Simulation summary

formula & symmetry & case & experiment & functional & remark & m_e* [m₀] \\
\hline
Rb2CaHgF6 & Fm-3m & - & - & DFT-HSE06 & - & 0.65 \\
niobium oxide Nb2O5 & P-1 & - & Nb2O5 (α): electron mass = 4 m_e (oxygen-deficient, n-type, Seebeck effect) & rev-vdW-DF2 & - & 1.42 \\
LaCuOSe & P4/nmm & - & - & DFT (LDA) & - & 0.35 \\
strontium zirconium oxide Sr2Zr3O8 & C2/m & at 12 GPa & - & DFT-PBEsol & - & 1.15 \\
Al7P4Sb3 & R3 & -1% biaxial strain in the (11-20) plane & - & DFT-r2SCAN & doubtful & 0.32 \\
Cd5ZnS3Te3 & Cm & - & - & mTASK & - & 0.18 \\
rubidium silver rhodium chloride Rb2AgRhCl6 & Fm-3m & - & - & SCAN & - & 0.44 \\
NaSbV4O12 & P-1 & +3% biaxial strain in the (001) plane, other dimensions held & - & DFT-r2SCAN & - & 3.15 \\
CaNbVO6 & Cm & - & - & r²SCAN+rVV10 & doubtful & 2.52 \\
indium gallium scandium nitride In4GaScN6 & Pmm2 & - & - & DFT-PBEsol & - & 0.11 \\
LiGaGeO4 & I-4 & - & - & PBEsol+D3 & - & 0.41 \\
Li2ZnBr2I2 & P1 & +2% uniaxial strain along [010], other dimensions held & - & SG4 & - & 0.39 \\
CaZrSeO6 & P312 & -1.6% biaxial strain in the (11-20) plane & - & DFT-HSE06 & - & 0.56 \\
CS2 & Pnma & - & - & rVV10 & - & 1.31 \\
silver copper sulfide Ag3CuS2 & I4_1/a & -0.8% biaxial strain in the (001) plane & - & mTASK & doubtful: the result may have an error that comes from the set-up or the analysis & 0.56 \\
tungsten molybdenum selenide W2MoSe6 & P-6m2 & at 0.5 GPa & - & r²SCAN+D3(BJ) & - & 0.58 \\